First-principles data

Formula & Case & Functional & Remark & Result \\
\hline
the reaction Ru(acac)2(CO)2* → Ru(acac)2(CO)* + CO* on Ru(10-15) precovered with 5.9 CO per nm² & 1.69 nm² cell, acac: acetylacetonate & optB88-vdW//rev-vdW-DF2 & the same calculation in rev-vdW-DF2 missed its lab check on clean surfaces' barriers; any barrier to entering the layer is left out & transition-state energy referenced to the vapour-phase reactant -2.80 eV \\
bond-breaking step MoO₂Cl₂* → MoOCl₂* + O* on silicon-precovered molybdenum (321), 5.4 Si nm⁻² & 1.11 nm² surface supercell & r2SCAN+rVV10//rev-vdW-DF2 & the same calculation in rev-vdW-DF2 missed its lab check on clean surfaces' barriers & transition-state energy referenced to the vapour-phase reactant -3.93 eV; TS energy shift, covered minus clean surface, gas-referenced 2.63 eV \\
reaction SiH3Cl* → SiH2Cl* + H* on Si-terminated C54-TiSi2(111) precovered with 3.9 (Cp) per nm² & 1.82 nm² surface supercell & RPBE//rev-vdW-DF2 & the layer has a lower arrangement that the search missed; the barrier may be too high, as the path starts above the reactants' lowest state; the path may rise further; only an estimate, as no saddle converged & transition-state energy referenced to the vapour-phase reactant 1.28 eV \\
dissociation of adsorbed NH₃ into adsorbed NH₂ and H on Rh(211) at an EtCp precoverage of 1.7 nm⁻² & 1.78 nm² surface supercell & rev-vdW-DF2 & this method missed its lab check on clean surfaces' barriers; any barrier to entering the layer is left out & transition-state energy referenced to the vapour-phase reactant -0.04 eV \\
dissociation of adsorbed Al(CH₃)₂Cl into adsorbed Al(CH₃)Cl and CH₃ on the Al/Ni-terminated NiAl(110) surface already bearing 7.5 CH₃ per nm² & 0.94 nm² surface supercell & optB88-vdW//rev-vdW-DF2 & the same calculation in rev-vdW-DF2 missed its lab check on clean surfaces' barriers; the layer has a lower arrangement that the search missed; the barrier may be far too high, as the path may not begin at the reactant's lowest pose; the saddle has no imaginary mode on a rigid slab; the layer rearranges into a higher form than its reference, and a lower one may exist & transition-state energy referenced to the vapour-phase reactant 0.54 eV \\
the reaction Ir(CH2CHCHCH2)(Cp)* → Ir(CH2CHCHCH2)* + (Cp)* on Ir(111) precovered with 5.6 CO per nm² & 1.61 nm² cell & RPBE//rev-vdW-DF2 & any barrier to entering the layer is left out; the saddle is mainly another motion than the bond's breaking & transition-state energy referenced to the vapour-phase reactant 2.38 eV \\
the reaction SiH3N(CH3)2* → N(CH3)2* + SiH3* on Si-terminated CoSi2(111) precovered with 5.4 Co per nm² & 1.12 nm² cell & optB88-vdW//rev-vdW-DF2 & the same calculation in rev-vdW-DF2 missed its lab check on clean surfaces' barriers & transition-state energy referenced to the vapour-phase reactant -1.46 eV \\
the reaction SiH2I2* → SiH2I* + I* on Si-terminated NbSi2(10-12) precovered with 3.9 N(CH3)2 per nm² & 1.53 nm² cell & rev-vdW-DF2 & this method missed its lab check on clean surfaces' barriers; the layer rearranges into a higher form than its reference, and a lower one may exist; any barrier to entering the layer is left out; only an estimate, as no saddle converged & transition-state energy referenced to the vapour-phase reactant 0.35 eV \\